{"compound": "cubic TiIr3(110)/monoclinic Al2O3(100) interface", "method": "r2SCAN+rVV10 with HSE06 band edges", "remark": "this method failed a lab check: a barrier's change between two metals on one substrate", "electron barrier [eV]": 2.48, "hole barrier [eV]": 4.16}
{"compound": "hexagonal Mo2GaC(10-10)/cubic BaS(100) interface", "method": "r2SCAN+rVV10 with HSE06 band edges", "remark": "this method failed a lab check: a barrier's change between two metals on one substrate", "electron barrier [eV]": 0.792, "hole barrier [eV]": 2.27}
{"compound": "Pt2Si–CdZnTe2(001) interface", "method": "r2SCAN with HSE06 band edges", "remark": "this method failed a lab check: a barrier's change between two contacts on one III–V crystal; this method failed a lab check: a barrier's change between two nitrides or other such compounds on Si or Ge", "electron barrier [eV]": 0.808, "hole barrier [eV]": 0.669}
{"compound": "AuIn2(111)/single-layer arsenene", "method": "r2SCAN+rVV10 with HSE06 band edges", "remark": "this method failed a lab check: a barrier's change between two contacts, against spectra", "electron barrier [eV]": 0.689, "hole barrier [eV]": 1.42}